DFT results

r2SCAN+rVV10 gives C14H28MnN6O4S2 (P-1) a bulk modulus of 15 GPa.
r2SCAN+rVV10 gives W2TeSe2S (P3m1) a bulk modulus of 52 GPa.
r²SCAN predicts that NbMo2Cr (F-43m) has a bulk modulus of 218 GPa.
r²SCAN predicts that rhodium diarsenide (Pnnm) has a bulk modulus of 144 GPa.
r2SCAN+rVV10 predicts that Ba2Ca3Sb4 (P21/c) has a bulk modulus of 36 GPa.
r2SCAN+U predicts that In2AlVO6 (R3) has a bulk modulus of 193 GPa.
r²SCAN gives SrAuIn2Ge (I4mm) a bulk modulus of 60 GPa.
r²SCAN predicts that sodium bromite (P21/c) has a bulk modulus of 20 GPa.
r2SCAN+U gives Mg(VO)2(PO4)2 (C2/m) a bulk modulus of 116 GPa.
r²SCAN gives MnPd6Zn5 (Cmmm) a bulk modulus of 157 GPa.
r²SCAN gives Y3Ir2Sn4 (C2/m) a bulk modulus of 88 GPa.
r²SCAN predicts that PdAg (C2/m) has a bulk modulus of 140 GPa.
r²SCAN gives Cu2Au4Zn3 (C2/m) a bulk modulus of 138 GPa.
r²SCAN predicts that CaYMg14 (P-6m2) has a bulk modulus of 37 GPa.
r2SCAN+rVV10 gives Ba2TiSe2S2 (I4/mmm) a bulk modulus of 59 GPa.
r²SCAN gives beta-bismuth fluoride a bulk modulus of 67 GPa.
r2SCAN+rVV10 gives C6H17GeN3S3 (P-1) a bulk modulus of 16 GPa.
r²SCAN predicts that strontium metaniobate (P-31m) has a bulk modulus of 103 GPa.
r²SCAN predicts that Ta4Nb3Mo (P4/mmm) has a bulk modulus of 199 GPa.
r²SCAN gives Zr8NbBi2 (C2/m) a bulk modulus of 98 GPa.
r²SCAN predicts that Cu4In (I4/m) has a bulk modulus of 132 GPa.
r²SCAN gives Fe2NbGe (Fm-3m) a bulk modulus of 175 GPa.
r²SCAN gives Ca3PtZn8 (R-3m) a bulk modulus of 73 GPa.
r²SCAN predicts that Co6CuGa5 (Immm) has a bulk modulus of 159 GPa.
r2SCAN+rVV10 gives Ba4SeS3 (P2/m) a bulk modulus of 43 GPa.
r2SCAN+rVV10 predicts that BaBi2F12 (P-1) has a bulk modulus of 29 GPa.
r²SCAN gives Ca2CuIn (P4/mmm) a bulk modulus of 40 GPa.
r²SCAN predicts that SrRh2SiAs (I4mm) has a bulk modulus of 80 GPa.
r²SCAN gives Ti2Mn2Rh2GeSi (P-4m2) a bulk modulus of 231 GPa.
r²SCAN gives orthorhombic Zr7Ni10 (Cmce) a bulk modulus of 158 GPa.
r²SCAN gives NiPt4Ag (P4/mmm) a bulk modulus of 219 GPa.
r²SCAN gives La8Cu3O16 (P1) a bulk modulus of 145 GPa.